r2SCAN run on AgP2 (space group P21/c) finished: me* = 0.52 m0
HSE06 run on double perovskite YBa2SbO6 finished: formation energy = -2.76 eV per atom